First-principles data

formula, space group, system, method, result
CaMo6Te6, P-6, -, HSE12s, calculated energy separation between the highest filled and lowest empty states 0.020 eV
SrCaMgPAs, Cmc21, "neutral Sr_Ca, 60-atom cell, chemical potentials of the pure elements", MACE-MPA-0 (machine-learned potential), formation energy E_f 0.28 eV
In2GaTeSe2, -, sheet, N12, calculated largest energy gap near the Fermi level 1.357 eV; calculated energy separation between the highest filled and lowest empty states 1.357 eV
Nb3In, Pm-3n, "Al_In, substituted fraction x = 1/8", r2SCAN, ΔE_sub -0.73 eV